Compound; Theory; Remark; Segregation energy from the same defect in bulk RuAl (negative if bound) [eV]
grain-boundary diffusion of interstitial C along the Σ5 (210)[001] STGB of CsCl-type RuAl; RPBE; not checked against measurements; -0.63